Simulation summary

With r²SCAN, we obtain for HgNbS2 (P-6m2) (wavelength: 633, thickness: 10) a contrast of the reflectance between polarisations at 633 nm of 12 points.